Calculated properties

r²SCAN+rVV10 predicts that the reaction Hf(NMe2)4 → C8H23HfN4* + H* (by C-H scission; Hf(NMe2)4 = tetrakis(dimethylamido)hafnium) at a full inhibitor layer of butanoic acid (bound by nPrCOOH → C4H7O* + O* + ½ H2; 4.0 per nm²) on bare W(110) surface (lateral cell area: 1.48 nm²) (remark: an unconfirmed saddle) has an interatomic distance between the reacting carbon and hydrogen atoms at the transition state of 1.73 Å, an interatomic distance between the reacting hydrogen and tungsten atoms at the transition state of 1.99 Å and an interatomic distance between the reacting carbon and tungsten atoms at the transition state of 3.17 Å.
r²SCAN+rVV10 gives the reaction Ru(EtCp)2 → C14H17Ru* + H* (by C-H scission; Ru(EtCp)2 = bis(ethylcyclopentadienyl)ruthenium) at a full inhibitor layer of benzaldehyde (bound by benzaldehyde → C7H5O* + ½ H2; 2.5 per nm²) on bare Ru(0001) surface (lateral cell area: 1.57 nm²) (remark: the inhibitors move aside, over an unknown barrier) an interatomic distance between the reacting carbon and hydrogen atoms at the transition state of 1.69 Å, an interatomic distance between the reacting hydrogen and ruthenium atoms at the transition state of 1.67 Å and an interatomic distance between the reacting carbon and ruthenium atoms at the transition state of 2.21 Å.